{"compound": "Sn2NiBaGe", "space_group": "#107", "method": "MACE-MPA-0 (machine-learned potential)", "shear modulus (VRH average) [GPa]": 29.70, "E_VRH [GPa]": 76.31, "stiffness matrix element C11 [GPa]": 100.2, "stiffness matrix element C12 [GPa]": 37.20, "stiffness matrix element C13 [GPa]": 39.94, "stiffness matrix element C33 [GPa]": 97.10}
{"compound": "Ni3Fe5", "space_group": "#155", "method": "PET-OMat-S (machine-learned potential)", "shear modulus (VRH average) [GPa]": 41.68, "E_VRH [GPa]": 115.9, "stiffness matrix element C11 [GPa]": 227.9, "stiffness matrix element C12 [GPa]": 130.0, "stiffness matrix element C13 [GPa]": 164.9, "stiffness matrix element C33 [GPa]": 205.2}
{"compound": "Ni4RhCoLu6", "space_group": "#139", "method": "MACE-MPA-0 (machine-learned potential)", "shear modulus (VRH average) [GPa]": 43.11, "E_VRH [GPa]": 112.8, "maximum zone-centre vibrational frequency of the computational cell [cm-1]": 140.7, "energy relative to the composition-weighted average of Lu3RhNi2 and Lu3CoNi2 in their P4/mmm forms [meV per atom]": 3.741, "Poisson's ratio (Hill)": 0.308, "vL (polycrystal) [km/s]": 3.756}
{"compound": "NaBSiS4", "space_group": "#82", "method": "PET-OMAD-S (machine-learned potential)", "shear modulus (VRH average) [GPa]": 16.27, "E_VRH [GPa]": 43.37, "stiffness matrix element C11 [GPa]": 81.43, "stiffness matrix element C12 [GPa]": 24.72, "stiffness matrix element C13 [GPa]": 32.29, "stiffness matrix element C33 [GPa]": 53.46}
{"compound": "ZrBa2GeO6", "space_group": "#225", "method": "PET-OMAD-S (machine-learned potential)", "shear modulus (VRH average) [GPa]": 97.89, "E_VRH [GPa]": 244.5, "stiffness matrix element C11 [GPa]": 275.2, "stiffness matrix element C12 [GPa]": 105.8, "stiffness matrix element C44 [GPa]": 107.8, "Poisson's ratio (Hill)": 0.249}
{"compound": "Sn2Ni5Au", "space_group": "#139", "method": "DFT-PBEsol", "shear modulus (VRH average) [GPa]": 67.98, "E_VRH [GPa]": 181.2, "stiffness matrix element C11 [GPa]": 253.7, "stiffness matrix element C12 [GPa]": 135.1, "stiffness matrix element C13 [GPa]": 155.0, "stiffness matrix element C33 [GPa]": 229.6}
{"compound": "PtAgNaBr6", "space_group": "#149", "method": "DFT-PBEsol", "shear modulus (VRH average) [GPa]": 3.77, "E_VRH [GPa]": 10.55, "stiffness matrix element C11 [GPa]": 32.54, "stiffness matrix element C12 [GPa]": 21.68, "stiffness matrix element C13 [GPa]": 10.10}
{"compound": "Ga2AgLiS4", "space_group": "#82", "method": "MACE-MPA-0 (machine-learned potential)", "shear modulus (VRH average) [GPa]": 21.32, "E_VRH [GPa]": 55.94, "stiffness matrix element C11 [GPa]": 69.00, "stiffness matrix element C12 [GPa]": 38.31, "stiffness matrix element C13 [GPa]": 42.29, "stiffness matrix element C33 [GPa]": 62.79}
{"compound": "Ga4PN3", "space_group": "#8", "method": "PET-OMAD-S (machine-learned potential)", "shear modulus (VRH average) [GPa]": 65.61, "E_VRH [GPa]": 169.8, "maximum zone-centre vibrational frequency of the computational cell [cm-1]": 588.2, "energy relative to the composition-weighted average of GaN and GaP in their P63mc forms [meV per atom]": 201.8, "Poisson's ratio (Hill)": 0.294, "empirical Vickers hardness estimate [GPa]": 9.908}
{"compound": "ordered Ga0.25Al1.75NAs", "space_group": "#160", "method": "PET-OMAD-S (machine-learned potential)", "shear modulus (VRH average) [GPa]": 24.92, "E_VRH [GPa]": 69.04, "stiffness matrix element C11 [GPa]": 129.7, "stiffness matrix element C12 [GPa]": 78.20, "stiffness matrix element C13 [GPa]": 70.37, "stiffness matrix element C33 [GPa]": 226.2}
{"compound": "chalcopyrite BeGeAs2", "method": "DFT-PBEsol", "shear modulus (VRH average) [GPa]": 53.24, "E_VRH [GPa]": 129.3, "stiffness matrix element C11 [GPa]": 126.5, "stiffness matrix element C12 [GPa]": 50.71, "stiffness matrix element C13 [GPa]": 48.47}
{"compound": "Cs3Fr3H2Br4", "space_group": "#12", "method": "DFT-PBEsol", "shear modulus (VRH average) [GPa]": 5.40, "E_VRH [GPa]": 13.80, "Poisson's ratio (Hill)": 0.279, "vL (polycrystal) [km/s]": 1.974, "polycrystalline transverse sound velocity [km/s]": 1.093}